compound & space group & method & heat of formation [eV per atom] \\
\hline
Zr₃Al₃N & Fd3̄m, cubic & r2SCAN & -0.94 \\